Q: What does r²SCAN give for Ti4VS5 (P-6m2) (spin polarization neglected)?
A: The D_calc is 4.61 g/cm³, the atomization energy per atom is 5.32 eV/atom and the density of states at the Fermi energy is 0.411 per eV per atom.

Task: estimate the r²SCAN result for La3Ni7B2 (R-3m).
Answer: net magnetic moment μ 0.00 Bohr magnetons per atom

Task: estimate the r²SCAN result for Li2AlRhS4 (C2/c).
Answer: net magnetic moment μ 0.00 Bohr magnetons per atom

Task: estimate the r2SCAN+rVV10 result for Mg4SiTe2 (P3m1).
Answer: ΔE_f -0.61 eV/atom

Q: What does r²SCAN give for CuGaS2 (Pna2_1)?
A: The ΔE_f is -0.70 eV/atom.

Q: What does r2SCAN+U give for MnSbF7 (Cmcm)?
A: The net magnetic moment μ is 0.00 Bohr magnetons per atom.

Task: estimate the r²SCAN result for CuFe(CN)3 (P-1).
Answer: ΔE_f 0.39 eV/atom

Q: What does r2SCAN+U give for Cs2AgCoF6 (I4/mmm)?
A: The D_calc is 5.35 g/cm³ and the energy above the lowest-energy combination of other phases is -26 meV per atom.